DFT results

* low-density non-crystalline InGaZnO4 (mass density 5.53 g/cm³), Zn atom (bonded to 4 O at 1.91 to 2.05 Å), quenched structure 1, no defects: HSE06 on r2SCAN geometries (remark: such values missed their lab check; a learned potential made the glass) ⁶⁷Zn quadrupolar coupling constant C_Q 17.7 MHz
* the gas-phase reaction MoOI2 → MoI2 + O: PBE0-D3(BJ) (remark: not checked against measurements) reaction enthalpy ΔrH at T = 298 K 618.9 kJ/mol, ΔS_reaction (T = 298 K, P = 1 bar) 139 J/(mol K)
* nickel silicide NiSi [Pnma], freestanding 0.77 nm (100) film, 12-atomic-layer slab, Si-terminated on both sides, unrelaxed spacing of 0.87 Å to the subsurface Ni layer, ordered F adlayer (5.4 atoms/nm²) on the top surface, T = 300 K, transport along [010], projected onto atomic spheres: DFT-r2SCAN ballistic conductance fraction on the F adatoms 0.7 %, proportion of the total ballistic conductance G_bal in atomic plane 1 from the top (a plane of silicon) 2.3 %, proportion of the total ballistic conductance G_bal in atomic plane 2 from the top (a plane of nickel) 16.9 %, proportion of the total ballistic conductance G_bal in atomic plane 3 from the top (a plane of nickel) 10.3 %, proportion of the total ballistic conductance G_bal in atomic plane 4 from the top (a plane of silicon) 2.8 %, proportion of the total ballistic conductance G_bal in atomic plane 5 from the top (a plane of silicon) 3.0 %
* clean GaN(10-10), F atom (bonded to Ga of the surface) of reacted HF (split into F (on Ga) and H (on N)), adsorbate coverage of 1.01 per nm²: HSE06 ΔSCF on r2SCAN+rVV10 geometries (remark: not checked against measurements; other products may be lower) F 1s binding energy shift relative to F bonded to H in gas-phase HF -5.74 eV
* gaseous AlH2(MeCp): ωB97X-D3(BJ) electric dipole magnitude 2.04 D
* zinc-blende SiGe, copper interstitial defect (Cu_i), an ordered alloy, charge 0, spin 1/2, about Td symmetry, nucleus: Si with 4 Ge at 2.40 Å, 9.9 Å from the atom with the most spin, mean of 12 alike: DD-PBE0 on HSE06 geometries (remark: probably depends on the cell's size) net unpaired spin inside the atomic Voronoi polyhedron 0.006 electrons
* bilayer-stepped 4H-SiC(000-1), otherwise H-saturated, reaction SiCl4(g) → SiCl3* + Cl* (dissociative adsorption; SiCl3 goes to the C atom and Cl to the Si atom) at an atom of a step's edge and a top atom bonded to it (bare Si and bare C), 2.62 nm² slab cell: r2SCAN+rVV10 (remark: not checked against measurements) adsorption energy before reaction, E(adsorbed) − E(separated) -0.41 eV, energy of the product relative to the separated reactants -3.34 eV
* hydrogen adatom on boron-precovered molybdenum (110) (24.0 × 10¹⁴ B atoms/cm²), simulation cell of 1.75 nm² in the surface plane: optB88-vdW//rev-vdW-DF2 (remark: the same calculation in rev-vdW-DF2 missed its lab check on clean surfaces; the search may have missed a lower arrangement of the layer; the clean surface's cell may differ in width) E_ads − E_ads(clean surface), positive if weaker -0.12 eV
* Ruddlesden-Popper Sr3Zr2O7, (001) film at -2% biaxial strain, space group Cmc21: r2SCAN+rVV10 (remark: not checked against measurements) fraction of O character at the top of the valence band 0.95, Zr-projected weight of the conduction band edge 0.73, Sr-projected weight of the conduction band edge 0.19, O-projected weight of the conduction band edge 0.08
* layered hexagonal (held flat) GaN with Lu on 8.33% of the cation sites, clamped to the wurtzite phase's (0001) plane at -1% biaxial strain, one quasi-random Ga44Lu4N48 cell: DFT-PBEsol (remark: not checked against measurements) unit-cell parameter a 3.193 angstrom, cell length c 5.238 angstrom
* a-SiO2/β-Ga2O3(010), Ga atom (bonded to 5 O at 1.89 to 2.04 Å; 2.2 Å into the β-Ga2O3 from the interface) in a stack: PBEsol ΔSCF on HSE06 geometries (remark: atoms' shifts narrowly missed their lab check; one small model of the interface) Ga 2p core-level shift relative to the mean binding energy inside the β-Ga2O3 0.42 eV, initial-state part of the Ga 2p shift (relative to the mean line inside the β-Ga2O3) 0.26 eV, final-state (screening) part of the Ga 2p shift (relative to the mean line inside the β-Ga2O3) 0.16 eV
* clean TiN(100), Ga atom (bonded to 3 C, and to N of the surface) of intact adsorbed GaMe3, adsorbate coverage of 0.86 per nm²: r2SCAN ΔSCF on r2SCAN+rVV10 geometries (remark: not checked against measurements; the hole is probably overscreened in this small cell) core-level Ga 2p3/2 binding-energy shift (relative to Ga bonded to 3 C in gaseous GaMe3, after adding the adsorbate-free surface's work function) -2.98 eV, final-state (screening) part of the Ga 2p3/2 shift (relative to Ga bonded to 3 C in gaseous GaMe3, after adding the adsorbate-free surface's work function) -2.31 eV
* amorphous HfO2 with 6.7 OH per nm², reaction [C6H6N]* + Hf(OtBu)4 → OtBu* + [C6H6N]Hf(OtBu)3 (Hf(OtBu)4 = tetrakis(tert-butoxo)hafnium) at a full inhibitor layer of aniline (bound by aniline + OH* → C6H6N* + H2O; 4.2 per nm²), less one molecule per cell,, 1.19 nm² cell, gas at 10 Pa: transition-state theory on ωB97M-V//r2SCAN+rVV10 (remark: not checked against measurements; an unconfirmed saddle; crowded by its periodic images; one patch of a glass that a learned potential made; with estimated vibrations) log10(net TOF / s⁻¹) at 150 °C, without competing reactions -8.6, log10(net TOF / s⁻¹) at 250 °C, without competing reactions -8.1, log10(net TOF / s⁻¹) at 350 °C, without competing reactions -7.8
* the reaction H2* → 2 H* on Rh(111) precovered with 3.0 PF3 per nm², 1.01 nm² cell: RPBE//rev-vdW-DF2 reverse barrier referenced to the products adsorbed separately 0.49 eV, transition-state level on the energy profile, with the gas-phase reactant as zero -0.19 eV, transition-state energy relative to that on the clean surface, both referenced to the gas phase 0.01 eV
* SiCl4 precursor or reactant on an unpassivated monoclinic ZrO2(001) surface, undissociated, 0.93 molecules/nm²: HSE06-D3//r2SCAN+rVV10 (remark: not checked against measurements; the surface is metastable, as it has a lower form; at best metastable, as a reacted form is lower in r2SCAN+rVV10) electronic adsorption energy ΔE_ads, exothermic negative -2.05 eV
* adsorbate-free Si(001)-(2x1), band of the wag of SiH2 bonded to two Ge (one mode per cell) at the reacting site after the step SiH2(g) → SiH2* (at the two atoms of one dimer (bare Ge and bare Ge)), lateral cell size 2.4 nm²: r2SCAN+rVV10 (remark: not checked against measurements; this method's intensities are noisy on Si and Ge, and weak ones by twofold or more; the product may have lower forms) surface-normal component of the infrared intensity per cell 0.1 km/mol
* a-Si3N4 surface at coverages of 4.3 nm⁻² for NH2 and 4.3 nm⁻² for NH, etch step (*N)2SiF2 + HF(g) → (*N)SiF3 + *NH (HF breaking the Si-N back bond, with a neighbouring group of the surface as the proton's relay; once the site has reacted with 1 HF), reacting Si: initial d(Si-F) = 1.59, 1.61 Å, d(Si-N) = 1.73, 1.75 Å, 1.73 Å bond broken, 1.16 nm² supercell: transition-state theory on rev-vdW-DF2//r2SCAN+rVV10 (remark: r2SCAN+rVV10 missed its lab check on barriers; its edge-sharing tetrahedra may be unusually reactive; one patch of a glass that a learned potential made; one site of one small amorphous model; the surface is metastable, as it has a lower form) log base 10 of the number of barrier crossings per second per open site from the gas at 25 °C and 1 Torr -18.7, log base 10 of the number of barrier crossings per second per open site from the gas at 250 °C and 1 Torr -9.8, log base 10 of the number of barrier crossings per second per open site from the gas at 600 °C and 1 Torr -5.1, log10 of the elementary-step rate constant in s⁻¹ from the adsorbed state at T = 25 °C -18.4, log10 of the elementary-step rate constant in s⁻¹ from the adsorbed state at T = 250 °C -5.5, log10 of the elementary-step rate constant in s⁻¹ from the adsorbed state at T = 600 °C 1.5
* dissociation of adsorbed CH3CHOH into adsorbed CH2CHOH and H on Ru(0001): RPBE//rev-vdW-DF2 forward activation barrier from the adsorbed reactant 0.60 eV
* dissociation of adsorbed CH3F into adsorbed CH3 and F on W(110): rev-vdW-DF2 (remark: not checked against measurements) reaction energy E_rxn, non-interacting separate adsorbates -2.22 eV
* gas-phase dissociative electron attachment e⁻ + SnCp2 → SnCp + Cp⁻: PBE0-D3(BJ)//ωB97X-D3(BJ) (remark: not checked against measurements) thermochemical threshold at 0 K 0.97 eV
* cubic GaAs, vacancy–silicon complex (VAs–SiGa), net magnetization 0 μB (q = +2), 1 μB (q = +1), metastable geometry for q = +2: DFT-r2SCAN (remark: one charge is never the lowest (negative U); the pair isn't bound at some charges) configuration coordinate displacement ΔQ for the +2/+1 transition 11.75 amu^½ Å, peak atomic displacement for the +2/+1 charge-state pair 0.86 angstrom
* anatase TiO2, nitrogen incorporated on the oxygen sublattice (NO), charge +2, spin 1/2, about Cs symmetry, nucleus: O with 3 Ti at 1.90 to 1.98 Å, 2.69 Å from the atom with the most spin, mean of 2 alike: r2SCAN on HSE06 geometries (remark: this charge is never the stable one) ¹⁷O quadrupole coupling constant -0.78 MHz, net unpaired spin inside the atomic Voronoi polyhedron 0.018 electrons
* amorphous MoO3 with 4.1 OH per nm² (a model of molybdenum's native oxide) versus amorphous SiO2 with 4.1 OH per nm², initial uptake of HfCl4 after the inhibitor butylphosphonic acid (100 Pa; a full layer wherever it stays), precursor at 10 Pa: transition-state theory on r2SCAN+rVV10 (no better than guessing on published processes) (remark: this method missed its lab check on sticking probabilities; first steps on ideal surfaces, not a film's selectivity; one patch of a glass that a learned potential made; the slab has a lower form; this approach missed its lab check on selectivity; uptake on SiO2 may be too high; uptake on oxidised Mo is rough) log₁₀ of the uptake-rate ratio of oxidized Mo to SiO2 at 150 °C 0.0, log₁₀ of the uptake-rate ratio of oxidized Mo to SiO2 at 250 °C 0.0, log₁₀ of the uptake-rate ratio of oxidized Mo to SiO2 at 350 °C 0.0
* Ir(111) surface carrying 15.7 adsorbed fluorine atoms per nm², with no termination before adsorption, lateral cell area of 0.76 nm²: r2SCAN+rVV10 nbb,broken per simulation cell 0.0